First-principles data

At the r2SCAN+rVV10 level, ZrO2:Mg (Pca2₁, 3.12% cation-site substitution, 1.56% of O sites vacant for charge balance) (clamped to the polar phase's (111) plane at -2% biaxial strain, in its own lowest orientation, one quasi-random Zr31MgO63 cell) shows a mean Bader charge of Mg of 1.77 e, a mean Bader charge of Zr of 2.68 e and a mean Bader charge of O of -1.35 e.

At the r2SCAN+rVV10 level, Hf0.5Zr0.5O2:Mg (Pca2₁, 3.12% cation-site substitution, 1.56% of O sites vacant for charge balance) (clamped to the polar phase's (001) plane at +2% biaxial strain, in its own lowest orientation, one quasi-random Zr16Hf15MgO63 cell) shows a mean Bader charge of Mg of 1.77 e, a mean Bader charge of Hf of 2.73 e, a mean Bader charge of Zr of 2.69 e and a mean Bader charge of O of -1.36 e.

According to r2SCAN+rVV10, non-polar orthorhombic (Pbcn) HfO2 with Mg on 3.12% of the cation sites and compensating vacancies on 1.56% of the O sites (clamped to the polar phase's (001) plane at -1% biaxial strain, in its own lowest orientation, one quasi-random Hf31MgO63 cell) has a mean Bader charge of Mg of 1.76 e, a mean Bader charge of Hf of 2.73 e and a mean Bader charge of O of -1.37 e.

At the r2SCAN+rVV10 level, the polar Pca2₁ phase of ZrO2 with 3.12 cat.% Mg and 3.12 cat.% Mo (stress-free, one quasi-random Zr30MgMoO64 cell) shows a mean Bader charge of Mg of 1.78 e, a mean Bader charge of Zr of 2.69 e, a mean Bader charge of Mo of 2.85 e and a mean Bader charge of O of -1.33 e.